Q: What does HSE06 give for Bi on S's site in stibnite Sb2S3 (Pnma) (on the 4c site with 3 Sb neighbours at a mean 2.75 Å)?
A: The r_min(Bi–S), charge state q = +1 is 2.57 Å, the off-center distance of the Bi dopant, charge state +1 is 0.72 Å, the r_min(Bi–Sb), charge state q = -1 is 2.89 Å and the off-center distance of the Bi dopant, charge state -1 is 0.27 Å.